{"compound": "O dangling bond (backed by one Al) with F in place of the O near the interface of amorphous Al2O3 on monolayer MoS2", "system": "depth in a-Al₂O₃ = 0.3 Å, relative to interface 2", "method": "HSE06+D3(BJ)", "remark": "one site in one model; includes a wider rearrangement of the stack; not checked against measurements", "passivation reaction energy (negative if exothermic) exchanging atoms with F2 molecules and O2 molecules (Fermi level at mid-gap of monolayer MoS2) [eV]": -2.82}
{"compound": "O dangling bond (backed by one Si) with F in place of the O near the interface of SiO2 on the polar faces of 4H-SiC", "system": "3.3 Å into the amorphous SiO₂ from interface 1, the Si face (0001) of 4H-SiC against SiO₂", "method": "r2SCAN meta-GGA", "remark": "one site in one model; not checked against measurements", "passivation reaction energy (negative if exothermic) exchanging atoms with F2 molecules and O2 molecules (Fermi level at mid-gap of 4H-SiC) [eV]": -3.16}